Computed values

formula; symmetry; case; theory; In–neighbour distance averaged over the 6 closest atoms [angstrom]; Ga–neighbour distance averaged over the 6 closest atoms [angstrom]
Ag2InGaO4; P2/c; superlattice period 2 + 2; HSE06 hybrid DFT; 2.168; 2.019